First-principles data

| Formula | Symmetry | Case | Method | Remark | F–Hf nearest-neighbour bond length for charge +4 [angstrom] | F–Hf nearest-neighbour bond length for charge +3 [angstrom] | F–Hf nearest-neighbour bond length for charge +1 [angstrom] | F–O nearest-neighbour bond length for charge -1 [angstrom] |
|---|---|---|---|---|---|---|---|---|
| tetragonal HfO2 | P42/nmc, #137 | F interstitial defect (F_i) | HSE06 | this charge state isn't settled | 2.03 | 2.02 | 2.11 | 2.36 |